Crystal	Space group	System	Functional	out-of-plane displacement of outer lanthanum atoms (positive away from the slab centre) [Å]
tetragonal CaLaSn(0 0 1)	I4/mmm	outermost layer La, subsurface Sn	DFT (r2SCAN)	-0.10